Calculated properties

compound & case & method & remark & r_min(E = 1000 eV) [Å] & r_min(E = 3000 eV) [Å] \\
\hline
isolated neutral P–Br atom pair & lowest state found, head-on (180° c.m. scattering), c.m. energies & scalar-relativistic PBE0 & not checked against measurements & 0.511 & 0.3356 \\